Calculated properties

CrCl3 in P3212 was studied in DFT (LDA), where its max. atomic spin moment ms equals 2.633 μB. When it is measured, the ordered moment is 2.82 μB (for Cr, 4.2 K).
The (11-20) surface of delta-WN in P-6m2 (5.7 Å film) was studied in DFT (PBE) (remark: doubtful: it includes the strain energy of another functional's geometry), where its E_surf equals 1.76 J/m2.
Within PBE+D3(BJ), CdI2-type PtSe₂ is found to have an a of 3.772 Å, a c of 4.818 Å, a D_calc of 9.877 g/cm^3, a mean nearest-neighbor separation of 2.526 Å and an average layer-to-layer distance of 4.818 Å. In the lab, it shows a = 3.732, c = 5.072 Å (CdI2 type) and a density of 9.53 g/cm³.
ordered Al₀.₅Ga₀.₅N in Cm, #8 was studied in DFT (PBEsol), where its formation energy equals -1.02 eV per atom.
Within DFT (LDA), WMo₃Te₆S₂ in Pm, #6 (remark: doubtful: it includes the strain energy of another functional's geometry) is found to have an alloy formation enthalpy from the Pmm2 parent compounds WMo₃Te₈ and WMo₃S₈ of 30.46 meV per atom.
CdIn₆As₄Sb₃ in P1, #1 (closely spaced impurity pair) was studied in DFT (PBE), where its pair interaction energy (negative = attractive) equals 0.104 eV.
A (001)-oriented surface of monoclinic HfO₂ in P2₁/c, #14 (film thickness 5.2 Å) was studied in SevenNet-0 (machine-learned potential), where its E_surf equals 1.15 J/m2.
AlInSc2O6 in Cm was studied in DFT (PBEsol), where its mean In–neighbor distance (4 nearest neighbors) equals 2.090 Å and its mean Al–neighbor distance (4 nearest neighbors) equals 1.880 Å.
A (110)-oriented surface of WSiO₄ in I4₁md, #109 (film thickness 4.3 Å) was studied in DFT (PBE), where its ionisation energy equals 5.79 eV.
Within DFT (PBE), Cuᵢ[0] in CuSi₂P₃ in P3m1, #156 (cell size N_atoms = 24) is found to have a largest host-atom relaxation distance of 0.919 Å.
Within PET-MAD-S 1.6 (machine-learned potential), Hf₂ZrTi₂N₅ in I4/mmm, #139 is found to have a bulk elastic modulus of 228 GPa.
Within PET-MAD-S 1.6 (machine-learned potential), the (10-10) surface of WMo2 in P-3m1 (11.5 Å film) is found to have an E_surf of 3.30 J/m2.